Simulation summary

Compound	Theory	Remark	Result
tantalum-doped WSe2 with a dopant concentration of 10^20.7 cm⁻³, grown at 1000 °C and anion share 0.6	VASP (PBEsol with hybrid band edges)	-	log₁₀ of the hole density in cm⁻³ 20.70; acceptor energy level 0.158 eV; dopant supersaturation -0.0351 eV
ZnTe (As doping 10^18.3/cm³, Cl doping 10^17/cm³, growth temp. 625°C, anion share 0.8)	our DFT code (r2SCAN)	-	log₁₀ of the hole density in cm⁻³ 18.25; acceptor energy level 0.0447 eV; dopant supersaturation 0.259 eV
niobium-doped WS2 with a dopant concentration of 10^17 cm⁻³, grown at 900 °C and anion share 0.75	VASP (PBEsol)	-	log₁₀ of the hole density in cm⁻³ 16.80; log₁₀(solubility/cm⁻³) 20.78; dopant supersaturation -1.50 eV
zinc-doped GaSb with a dopant concentration of 10^19.3 cm⁻³, grown at 525 °C and anion share 0.5	HSE (33% exact exchange) defect energies in mass action	-	log₁₀ of the hole density in cm⁻³ 19.30; common logarithm of the compensating charge per cubic centimetre 12.49; dopant supersaturation -0.482 eV
sodium-doped SnS with a dopant concentration of 10^20 cm⁻³, grown at 700 °C and anion share 0.8	VASP (PBEsol)	-	log₁₀ of the hole density in cm⁻³ 20.12; log₁₀(solubility/cm⁻³) 20.69; dopant supersaturation -0.311 eV
beryllium-doped GaAs with a dopant concentration of 10^19.72 cm⁻³, grown at 750 °C and anion share 0	VASP (PBEsol with hybrid band edges)	-	log₁₀ of the hole density in cm⁻³ 19.61; common logarithm of the compensating charge per cubic centimetre 18.67; dopant supersaturation 0.207 eV
sodium-doped SnSe with a dopant concentration of 10^19.9 cm⁻³, grown at 500 °C and anion share 1	HSE (33% exact exchange) defect energies in mass action	-	log₁₀ of the hole density in cm⁻³ 19.90; common logarithm of the compensating charge per cubic centimetre 16.76; log₁₀(solubility/cm⁻³) 19.61; dopant supersaturation 0.100 eV
phosphorus-doped MoS2 with a dopant concentration of 10^17 cm⁻³, grown at 700 °C and anion share 0	VASP (PBEsol)	-	log₁₀ of the hole density in cm⁻³ 16.86; dopant supersaturation 0.505 eV
4H-SiC, doped with 10^19.05 cm⁻³ Al, grown at 1600 °C with anion share 1 and 10^−4 bar of hydrogen, annealed at 1250 °C	HSE06 defect energies in mass action	hydrogen from H2 or its compound with the anion, whichever gives it the lower chemical potential	log₁₀ of the hole density in cm⁻³ 17.87; common logarithm of the compensating charge per cubic centimetre 14.54; log₁₀(solubility/cm⁻³) 19.47; dopant supersaturation -0.289 eV
ZnTe, doped with 10^18.8 cm⁻³ P, grown at 1000 °C with anion share 0.1	our DFT code (r2SCAN)	-	log₁₀ of the hole density in cm⁻³ 18.80; common logarithm of the compensating charge per cubic centimetre 13.9; log₁₀(solubility/cm⁻³) 20.43; dopant supersaturation -0.885 eV
Ge with 10% Si, doped with 10^20.45 cm⁻³ Ga, grown at 900 °C	VASP (PBEsol with hybrid band edges)	-	log₁₀ of the hole density in cm⁻³ 20.45; acceptor energy level 0.0117 eV
magnesium-doped GaSb with a dopant concentration of 10^18.82 cm⁻³, grown at 550 °C and anion share 0.6	our DFT code (r2SCAN)	-	log₁₀ of the hole density in cm⁻³ 18.83; acceptor energy level 0.0102 eV; dopant supersaturation -0.286 eV
beryllium-doped GaSe with a dopant concentration of 10^18.5 cm⁻³, grown at 900 °C and anion share 0.7	our DFT code (r2SCAN)	-	log₁₀ of the hole density in cm⁻³ 17.44; acceptor energy level 0.178 eV; log₁₀(solubility/cm⁻³) 18.32; dopant supersaturation 0.0694 eV
beryllium-doped GaP with a dopant concentration of 10^17 cm⁻³, grown at 700 °C and anion share 0.7	VASP (PBEsol with hybrid band edges)	-	log₁₀ of the hole density in cm⁻³ 16.98; common logarithm of the compensating charge per cubic centimetre 14.66; log₁₀(solubility/cm⁻³) 18.37; dopant supersaturation -0.519 eV
thallium-doped SnS with a dopant concentration of 10^19.2 cm⁻³, grown at 650 °C and anion share 1	VASP (PBEsol with hybrid band edges)	-	log₁₀ of the hole density in cm⁻³ 19.79; common logarithm of the compensating charge per cubic centimetre 14.36
Si:Ga ([Ga] = 10^20.12 cm⁻³) grown at 1100 °C	VASP (PBEsol with hybrid band edges)	-	log₁₀ of the hole density in cm⁻³ 20.12; log₁₀(solubility/cm⁻³) 19.88; dopant supersaturation 0.134 eV
CdTe with 10% MgTe, doped with 10^17.4 cm⁻³ As, grown at 420 °C with anion share 0.2	our DFT code (r2SCAN)	-	log₁₀ of the hole density in cm⁻³ 17.24; common logarithm of the compensating charge per cubic centimetre 12.65; dopant supersaturation -0.263 eV
ZnTe with 32% MgTe, doped with 10^17.3 cm⁻³ Ag, grown at 600 °C with anion share 1	VASP (PBEsol)	-	log₁₀ of the hole density in cm⁻³ 17.44; dopant supersaturation -0.748 eV
cadmium-doped GaAs with a dopant concentration of 10^17 cm⁻³, grown at 900 °C and anion share 0	VASP (PBEsol with hybrid band edges)	-	log₁₀ of the hole density in cm⁻³ 17.05; common logarithm of the compensating charge per cubic centimetre 13.52; dopant supersaturation -0.509 eV
beryllium-doped BAs with a dopant concentration of 10^18.75 cm⁻³, grown at 900 °C and anion share 1	HSE (25% exact exchange, 33% in cubic BN) defect energies in mass action	-	log₁₀ of the hole density in cm⁻³ 18.75; dopant supersaturation -0.104 eV
GaAs:C ([C] = 10^15.5 cm⁻³, growth temperature 550 °C, anion share 0.42)	VASP (PBEsol)	-	log₁₀ of the hole density in cm⁻³ 16.42; dopant supersaturation 0.778 eV
Cu2O (Na doping 10^18/cm³, S doping 10^18.5/cm³, growth temp. 700°C, anion share 0.4)	VASP (PBEsol)	-	log₁₀ of the hole density in cm⁻³ 20.29
Ge, doped with 10^19.88 cm⁻³ Ga, grown at 800 °C	our DFT code (r2SCAN)	-	log₁₀ of the hole density in cm⁻³ 19.88; acceptor energy level 0.00847 eV; log₁₀(solubility/cm⁻³) 20.88; dopant supersaturation -0.691 eV
GaAs with 5% GaP, doped with 10^17.9 cm⁻³ Ge, grown at 1000 °C with anion share 0	our DFT code (r2SCAN)	-	log₁₀ of the hole density in cm⁻³ 17.97; acceptor energy level 0.0363 eV; dopant supersaturation -1.10 eV
solid solution of 1% ZnSe in ZnTe, doped to 10^15.4 cm⁻³ with Na and to 10^16 cm⁻³ with Cl (growth at 475 °C, anion share 0.45)	VASP (PBEsol)	-	log₁₀ of the hole density in cm⁻³ 16.85; acceptor energy level 0.0450 eV; dopant supersaturation 0.337 eV
diamond (C), doped with 10^19 cm⁻³ B, grown at 1100 °C	VASP (PBEsol with hybrid band edges)	-	log₁₀ of the hole density in cm⁻³ 16.64; log₁₀(solubility/cm⁻³) 18.23; dopant supersaturation 0.348 eV
sodium-doped CuI with a dopant concentration of 10^16 cm⁻³, grown at 350 °C and anion share 0.69	VASP (PBEsol with hybrid band edges)	-	log₁₀ of the hole density in cm⁻³ 19.05; acceptor energy level 0.150 eV; log₁₀(solubility/cm⁻³) 17.27; dopant supersaturation -0.157 eV
CdTe, doped with 10^17.3 cm⁻³ As, grown at 600 °C with anion share 0.1	our DFT code (r2SCAN)	-	log₁₀ of the hole density in cm⁻³ 17.23; acceptor energy level 0.0518 eV; common logarithm of the compensating charge per cubic centimetre 13.46; dopant supersaturation -0.673 eV
zinc-doped GaAs with a dopant concentration of 10^19.3 cm⁻³, grown at 875 °C and anion share 1	our DFT code (r2SCAN)	-	log₁₀ of the hole density in cm⁻³ 19.30; acceptor energy level 0.0222 eV; common logarithm of the compensating charge per cubic centimetre 17.27; dopant supersaturation -0.513 eV